an unsupported (110) nanosheet comprising 7 cationic layers of t-HfO2 (P42/nmc) (indexed on a 3.6 × 3.6 × 5.2 Å cell, bare, held to its symmetry) was studied in r2SCAN+rVV10 (remark: not checked against measurements; keeps its phase only while its symmetry is held; the k-mesh can miss a band edge), where its bulk-referenced electron affinity (average of the two surfaces) equals 3.15 eV.
Within rev-vdW-DF2, the reaction CH2C(O)CHCHCH* → CH2C(O)CHCCH* + H* on Mo(110) (remark: not checked against measurements) is found to have a ΔE of reaction with adsorbates at infinite separation of -0.45 eV.
O2 adsorbed on Rh(111) with an O precoverage of 9.9 nm⁻² (1.01 nm² cell) was studied in rev-vdW-DF2 (remark: the layer rearranges into a higher form than its reference, and a lower one may exist; the search may have missed a lower arrangement of the layer), where its nearest-neighbour O_ads–Rh_surf distance equals 1.97 Å and its d(O–O) in the adsorbate equals 1.36 Å.
Within PBE0-D3(BJ)//ωB97X-D3(BJ), the gas-phase dissociation InCl2(dmae) → InCl2 + dmae (dmae: 2-dimethylaminoethoxo) (remark: not checked against measurements) is found to have a ΔE_diss(0 K) of 3.70 eV.
the breakup of the free Te(SH)⁺ cation into a neutral Te atom and the fragment ion SH⁺ was studied in ωB97M-V//ωB97X-D3(BJ) (remark: not checked against measurements; a ground state's spin is unsure), where its ΔE of dissociation at 0 K equals 4.11 eV.
the gas-phase dissociative electron attachment e⁻ + Ru(EtCp)Et(CO)2 → Ru(EtCp)Et(CO)⁻ (rearranged) + CO was studied in ωB97M-V//ωB97X-D3(BJ) (remark: not checked against measurements), where its thermodynamic energy threshold E_thr at 0 K equals 0.69 eV.
AlCl3 adsorbed on Si(100)-(2×1) with one OH and one H per dimer, all OH on the same side of the row (coverage 0.85 per nm², intact) was studied in HSE06-D3//r2SCAN+rVV10 (remark: not checked against measurements), where its E_ad referenced to 0.5 Al2Cl6 equals -1.36 eV.
gaseous TiCl3(OiPr) (name: trichloro(isopropoxo)titanium) was studied in ωB97M-V//ωB97X-D3(BJ) (remark: not checked against measurements), where its IP_vert equals 11.05 eV, its vertical first electron affinity equals 1.67 eV, its electron affinity E(optimized neutral) − E(optimized anion) equals 2.40 eV and its anion vertical electron detachment energy (VEDE) equals 2.98 eV.
Within DD-PBE0 on HSE06 geometries, the O_i–B_C center in 4H-SiC (4H polytype, charge +2, spin 1/2, on the quasi-cubic site of C, about Cs symmetry, nucleus: C with 4 Si at 1.85 to 1.90 Å, 2.87 Å from the atom with the most spin, mean of 2 alike) is found to have an isotropic ¹³C hyperfine coupling constant of 4.44 MHz, an anisotropic ¹³C HFC A_aniso (A∥ = A_iso + 2A_aniso) of 4.97 MHz and a Voronoi spin population of the atom of 0.042 electrons.
Within HSE, interstitial H near the interface of SiO2 on Si(110) (0.1 Å into the Si from interface 2, bonded to 2 Si at charge +1, bonded to 1 Si at charge -1) (remark: one site in one model; its depth differs with its charge; this method missed its lab check) is found to have a U_eff = E(q+1) + E(q−1) − 2E(q) at q = 0 of -0.39 eV.
a two-atom system of uncharged Cr and Ba in free space (lowest electronic state found, classical scattering by the repulsive part of the potential, by centre-of-mass energy) was studied in scalar-relativistic CCSD(T) (remark: not checked against measurements; less sure, as one determinant describes the pair poorly), where its transport cross-section σ_tr at E = 100 eV equals 4.49 Å², its transport cross-section σ_tr at E = 300 eV equals 2.80 Å², its transport cross-section σ_tr at E = 1000 eV equals 1.50 Å² and its transport cross-section σ_tr at E = 3000 eV equals 0.785 Å².
Within rev-vdW-DF2//r2SCAN+rVV10, MoOF4 adsorbed on clean (110) facet of W (1.13 nm² cell) (remark: this method missed its lab check on desorption; the adsorbed molecule has a nearly broken bond) is found to have an energy of molecular adsorption, with negative values meaning bound of -3.56 eV.